DFT results

1. solution-phase exchange [Te(C3H2O4)(OH)5]⁻ + C3H4O4 ⇄ [TeO(C3H3O4)2(OH)3]⁻ + H2O (solvent: water), ligand, in any protonation state: malonate: ωB97M-V/C-PCM//B3LYP-D4 with no outer waters (remark: not checked against measurements, and ωB97M-V/SMD's mean absolute error on binding constants is 9.3 log units) log10(K_eq) at T = 25 °C -6.1
2. fluorinated monoclinic HfO2(-111), with 18.3 F per nm², Cl atom (bonded to Mo; one of 4 alike) of intact adsorbed MoOCl4, coverage 0.76 per nm²: HSE06 ΔSCF on r2SCAN+rVV10 geometries (remark: not checked against measurements; the surface is metastable, as it has a lower form) chemical shift ΔE_b of the chlorine 2p3/2 binding energy relative to chlorine bonded to molybdenum in MoOCl4 vapour -1.15 eV
3. diamond cubic Si (space group Fd-3m), Sn on Si's site next to interstitial N, net spin 0 μB at charge +1 and 1 μB at charge 0: DFT-HSE06 (remark: such barriers missed their lab check, and real ones can be far lower) Marcus barrier height for electron trapping at the defect with charge +1 0.36 eV, classical hole capture barrier at charge 0 from the configuration coordinate diagram 0.78 eV, non-radiative hole-capture barrier by Marcus theory, starting from charge state 0 0.57 eV
4. slab of Pca2_1 Hf0.5Zr0.5O2(111) in contact on both sides with the (111) surface of short-circuited rhodium electrodes, 6 cation planes thick, ordered alloy, fcc Rh strained to fit the film, abrupt single-domain model, polarization counted from cubic fluorite, with 1/2 H added for each outermost cation at its top interface, polarized away from the top interface: RPBE on r2SCAN+rVV10 geometries (remark: not checked against measurements) Φ_n(top interface) − Φ_n(stoichiometric top interface) 0.10 eV
5. vanadium disilicide (space group P6222), suspended (0001)-oriented film, 1.9 nm in thickness,, conduction along [11-20] at 300 K, 9 atomic planes thick: PBEsol on rescaled r2SCAN geometries (remark: not checked against measurements) width-normalised ballistic conductance for a chemical potential shift of -0.2 eV 8.57 G₀/nm, width-normalised ballistic conductance for a chemical potential shift of -0.1 eV 8.31 G₀/nm, width-normalised ballistic conductance for a chemical potential shift of +0.1 eV 8.44 G₀/nm, width-normalised ballistic conductance for a chemical potential shift of +0.2 eV 7.90 G₀/nm
6. Ge-Ge bond cleavage in Ge(GeH3)(OH)2-GeH3 (a cluster model of germanium) by OH⁻ in aqueous solution, no explicit water beyond the model, etchant concentration 1 mol·L⁻¹, associative mechanism: r2SCAN-D4/SMD//B3LYP-D4 (remark: this method missed its lab check; with so few waters the separated reactants lie too high, so the etchant seems too reactive) Gibbs free energy of the product complex relative to the separated reactants at 25 °C -36.6 kJ/mol
7. a-In-Ga-O (cation ratio In:Ga = 3:1), O atom (bonded to 3 Ga; 3.08 Å from the defect) at an O vacancy (charge 0; the missing O was bonded to 3 In and 1 Ga; nearest metals In at 1.7 Å, In at 2.0 Å, Ga at 2.4 Å, In at 2.7 Å and In at 3.6 Å): HSE06 on r2SCAN geometries (remark: such values missed their lab check; a learned potential made the glass) C_Q(¹⁷O) 5.12 MHz
8. wurtzite AlN (space group P63mc), Ti on Al's site, charge -1, 2 unpaired electrons, no free-carrier scattering, averaged over directions: r2SCAN + T-matrix and Boltzmann transport (remark: this method missed its lab check on dopants that give free carriers; the defect's scattering is probably a little low; leaves out scattering by the defect's spin or reorientation) κ_ph (T = 300 K, n_def = 1 × 10¹⁷ cm⁻³) 343 W/m·K, κ_ph (T = 300 K, n_def = 1 × 10¹⁸ cm⁻³) 335 W/m·K, κ_lat(300 K) at a defect concentration of 1×10¹⁹ cm⁻³ 283 W/m·K, lattice thermal conductivity at 300 K for a defect concentration of 1 × 10²⁰ cm⁻³ 156 W/m·K, phononic thermal conductivity at 300 K with 1 × 10²¹ defects per cubic centimetre 57.8 W/m·K